Compound	Functional	d_NN(Ru) at the step foot [Å]	q_Bader at the step foot [e]	Absolute Hirshfeld spin moment at the foot of the step [Bohr magnetons]
isolated Hf(ads) at step B (triangular microfacet) of Ru(0001)	PBEsol	2.54	1.19	0.00